Calculated properties

At the rev-vdW-DF2 level, MoCl5/Mo(111) (remark: this method missed its lab check on binding energies; some starts fell apart, so it may be short-lived) shows an adsorption Gibbs free energy ΔG_ads(T, p) at T = 200 °C and p = 10 Pa, harmonic approximation of -5.49 eV, an adsorption Gibbs free energy ΔG_ads(T, p) at T = 300 °C and p = 10 Pa, harmonic approximation of -5.20 eV and an adsorption Gibbs free energy ΔG_ads(T, p) at T = 400 °C and p = 10 Pa, harmonic approximation of -4.91 eV.